GGA-PBEsol run on 2H-SiC, B4-type starting model finished: structural energy difference relative to the R3m form = -625.5 meV per atom